{"formula": "orthorhombic ScInAl2N4", "sg": "Cmmm", "xc": "DD-r2SCANH", "calculated minimum vertical band gap [eV]": 4.035}